Computed values

| Compound | Symmetry | Case | Method | Remark | Result |
|---|---|---|---|---|---|
| amorphous gallium zinc oxide with an atomic Ga:Zn ratio of 2:1 | - | nearest metal to an H on metal at an O vacancy holding one H (charge +1) | LAK ΔSCF on r²SCAN geometries | not checked against measurements; a learned potential made the glass; some sites include a lasting rearrangement of the glass | scatter (1σ) of the core-level Ga 2p binding-energy shift (over 23 sites where that is Ga) 0.35 eV |
| thermal ALD of RhSi on Si-terminated MnP-type RhSi(011) (axes b < a < c) from [RhCl(CO)2]2, then SiCl4, then H2 | - | doses: 10 Pa for 2 s then 100 Pa for 10 s then 100 Pa for 10 s, with 5 s purges | a mean-field microkinetic model on rev-vdW-DF2 (worse than guessing on published processes) | this model missed its lab check; growth from the precursor alone may be false; the model has no sink for the precursor's carbon, so any that stays limits growth; saturation is unsure, as dense layers rebuild the surface; no growth of RhSi; that may be false, as this functional puts deposition too far uphill | net Rh growth per cycle (100 °C) 0.14 atoms/nm² |
| amorphous indium gallium oxide with an atomic In:Ga ratio of 1:2 | - | O atom (neighbours Ga at 1.81 Å (which has 4 O), Ga at 1.87 Å (4 O), In at 2.17 Å (4 O); 2.36 Å from the defect) at interstitial H (charge -1; as H on metal; nearest metals Ga at 1.8 Å, In at 2.0 Å, In at 2.7 Å, Ga at 3.2 Å and In at 3.4 Å) | LAK ΔSCF on r²SCAN geometries | not checked against measurements; a learned potential made the glass; usually not the lowest form at this charge; without the cell's charged background, about 0.2 eV higher per unit of positive charge | core-level O 1s binding-energy shift (relative to its element's mean in the defect-free film) 0.14 eV |
| β-Si3N4(0001) with 6.0 NH2 and 6.0 NH per nm² | - | C atom (in a molecule with no bond to the surface; bonded to 2 H, N and C; C-N 1.46 Å, C-C 1.52 Å) of intact adsorbed Ta(NtBu)(NEt2)3, coverage 0.67 per nm² | r²SCAN on r²SCAN+rVV10 geometries | - | Bader charge of C (ground state) 0.36 e; Bader charge of C (with the core hole, counting its charge) -0.73 e; adsorbate's gain of Bader electrons with the core hole (which overstates the charge transfer) 0.06 |
| a single Ta adatom on bare GaN(10-10) | - | - | rev-vdW-DF2 | the same calculation in r2SCAN+rVV10 missed its lab check on barriers; the adatom is metastable, as it's lower once it enters or rearranges the surface; it may sink or react before it hops; assumes that the spin changes freely along the path | hopping diffusion barrier in the easiest direction 1.967 eV; hopping diffusion barrier in the second easiest direction 4.637 eV |
| m-HfO2(001) between two Ti3AlC(001) contacts | - | Nb on Hf's site (2.2 Å into the monoclinic HfO2(001) from the electrode's outer plane; nearest its centre are Nb at 0.0 Å, O at 1.9 Å and O at 2.0 Å) in a stack | PBEsol on r²SCAN geometries | atoms' shifts narrowly missed their lab check; one small model of the interface; the stack's own moments are left out | initial-state Hf 4f binding-energy shift caused by the defect (one atom 3.7 Å from the defect's centre, the higher in value of 2 sorts there) 0.02 eV; initial-state Ti 2p binding-energy shift caused by the defect (one atom 3.9 Å from the defect's centre) 0.05 eV |
| diamond cubic Si | Fd-3m | C on Si's site next to In on Si's site, charge 0, spin 1/2, about Cs symmetry, nucleus: Si with 4 Si at 2.36 Å, 3.78 Å from the atom with the most spin, mean of 2 alike, the higher in isotropic coupling's size of 2 such | DD-PBE0 on HSE06 geometries | the cell is far too small for this state; the isotropic part lacks core polarization | isotropic ²⁹Si hyperfine coupling a -3.10 MHz; axial ²⁹Si hyperfine coupling b (A∥ = a + 2b) -3.13 MHz |
| HF-induced splitting of Ti(OH)3-OTi(OH)3 (TiO2 model cluster) at its Ti–O bond under aqueous conditions | - | 1 additional explicit water molecule(s), 1 M etchant, pathway starting with coordination of the new group to the metal | r²SCAN-D4/SMD//B3LYP-D4 | this method missed its lab check; includes the metal's uptake of water; the metal may hold too few waters; forms with a further bridge, which can be much lower, were left out | Gibbs energy of the reactant complex relative to the separated reactants (25 °C) 5.1 kJ/mol; Gibbs energy of the intermediate relative to the separated reactants (with the bond whole and a new group other than water on the metal, 25 °C) -36.7 kJ/mol; Gibbs energy of the second transition state relative to the separated reactants (Ti-O breaks, 25 °C) 26.1 kJ/mol; Gibbs energy of the product complex relative to the separated reactants (25 °C) -3.7 kJ/mol |